Simulation summary

With r²SCAN on HSE06 geometries, we obtain for Ca on Zr's site next to Cl on O's site in monoclinic ZrO2 (space group P21/c) (charge 0, spin 1/2, on the O site with 3 Zr at a mean 2.09 Å, about C1 symmetry, nucleus: Zr with 6 O at 2.06 to 2.19 Å and 1 Cl at 2.48 Å, 4.42 Å from the atom with the most spin) (remark: this charge is never the stable one; the isotropic part is numerically unsure by about 3 MHz; the isotropic part lacks core polarization; in a test radical the isotropic part was over 25% off the all-electron value) an isotropic ⁹¹Zr HFCC of -1.58 MHz.
Calculations on scandium at the hafnium position paired with tungsten at the hafnium position in ordered Hf$_{0.5}$Zr$_{0.5}$O$_{2}$ (space group Pc) (polar orthorhombic phase, Hf and Zr in alternate (001) planes, charge 0, spin 1/2, about C1 symmetry, nucleus: Zr with 7 O at 2.03 to 2.25 Å, 3.47 Å from the atom with the most spin) with PBEsol on HSE06 geometries (remark: hardly checked against measurements for such a metal; the isotropic part is numerically unsure by about 3 MHz; the isotropic part lacks core polarization) yield an isotropic ⁹¹Zr HFCC of -13.3 MHz.
Calculations on fluorine at the oxygen position paired with a vacancy on the silicon sublattice in zircon-type ZrSiO$_{4}$ (charge 0, spin 1/2, about Cs symmetry, nucleus: Zr with 8 O at 2.14 to 2.20 Å, 2.16 Å from the atom with the most spin) with DD-PBE0 on HSE06 geometries (remark: the isotropic part is numerically unsure by about 3 MHz; the isotropic part lacks core polarization) yield an isotropic ⁹¹Zr HFCC of 3.94 MHz.
With PBEsol on HSE06 geometries, we obtain for arsenic at the silicon position paired with zirconium at the silicon position in quartz (silicon(IV) oxide) (space group P3$_{2}$21) (charge 0, spin 1/2, about C1 symmetry, nucleus: Zr with 5 O at 1.92 to 2.84 Å, part of the defect, 3.25 Å from the atom with the most spin) (remark: this charge is never the stable one; the isotropic part is numerically unsure by about 3 MHz; the isotropic part lacks core polarization) an isotropic ⁹¹Zr HFCC of -2.04 MHz.